DFT results

When the Cu-Hf pair (Cu_{i}–Hf_{Si}) in low quartz (SiO2) (charge 0, spin 1/2, about C1 symmetry, nucleus: Si with 4 O at 1.59 to 1.62 Å, 4.72 Å from the atom with the most spin) is calculated with HSE06 (remark: this charge is never the stable one; the isotropic part lacks core polarization), the ²⁹Si HFC Axx (principal value of smallest magnitude) is -6.78 MHz, the intermediate-magnitude principal value of the ²⁹Si hyperfine tensor is -6.94 MHz and the ²⁹Si A-tensor eigenvalue of greatest magnitude is -7.90 MHz.